YScN2 (space group Pmm2), S substituting for N (site 7 of 8), 1 in 16 by hybrid DFT (HSE06) → computed largest energy gap near the Fermi level 0.782 eV, computed energy gap between occupied and unoccupied states 0.000 eV
Si$_{2}$GeN$_{4}$ (space group P2$_{1}$/m) by hybrid DFT (HSE06) → computed smallest valence-to-conduction band gap at the same k-point 5.467 eV
TaTiRu$_{2}$ (space group P4/mmm) by DFT (r2SCAN) → mean atomic volume 15.1 Å3/atom
Ir$_{2}$Co$_{2}$NiAl$_{5}$ (110) surface (space group P2/m), 5.3 Å thick by BEEF-vdW → N(E) within ~0.2 eV of E$_{F}$ 0.625 states/eV per atom
Ti$_{4}$Co (space group I4/m) by DFT-PBEsol → elastic tensor component C$_{33}$ 217.8 GPa, elastic tensor component C$_{44}$ 50.18 GPa, polycrystalline Poisson's ratio ν (Hill average) 0.333, polycrystalline longitudinal sound velocity 6.080 km s⁻¹, shear sound speed (polycrystalline) 3.041 km s⁻¹, Debye temperature from elastic constants 413.3 K
CoAlGe (space group P4/nmm) by PBEsol+DMFT → computed bandgap energy 0.00 eV
Y2Rh3Si (space group R-3m), neutral B interstitial, 24-atom cell, from the pure elements by hybrid DFT (HSE06) (remark: doubtful: it includes the strain energy of another functional's geometry) → defect formation energy 1.26 eV
ordered W$_{0.75}$Mo$_{0.25}$SeTe (space group Pm) by r2SCAN+D3(BJ) → unit-cell parameter a 6.103 Å, lattice constant b 3.385 Å, cell length c 13.97 Å, lattice parameter β (conventional cell) 90.36 degrees
V$_{4}$Cr$_{5}$ (110) surface (space group I4/mmm), 18.3 Å thick by DFT-PBEsol → electron work function 4.88 eV
ordered Mg$_{0.25}$Hg$_{0.5}$Zn$_{0.25}$S (11$\bar{2}$0) surface (space group R3m), 10.1 Å thick by hybrid DFT (HSE06) → computed bandgap energy 2.30 eV
HMnCl$_{3}$ (space group P$\bar{1}$) by SOGGA (remark: not the ground state; doubtful) → hole effective mass (harmonic mean over directions) 1.475 m_e
Ag$_{2}$Al (100) surface (space group P4/nmm), 4.3 Å thick by WC (remark: doubtful) → N(E) within ~0.2 eV of E$_{F}$ 0.384 states/eV per atom